Q: What does DFT (r2SCAN) give for Ca4Ba2Se5S (C2)?
A: The average electronic part of the relative permittivity is 4.927 and the direction-averaged n(0) is 2.220.